Calculated properties

crystal	symmetry	system	theory	computed band-gap energy [eV]
Be2Zn3CdSe2Te4	C2, monoclinic	-	HSE06 hybrid DFT	2.2
NiAs-type SnCu	-	(10-10) plane strained biaxially by +2.4%, remaining dimensions unchanged	HSE03	0.0
CuPt3Al8	Pm-3m	-	OFR2	0.0
Cs4RbCuO2Te	P4/mmm, tetragonal	[110]–[001] shear strain: +1.12%	HISS	2.5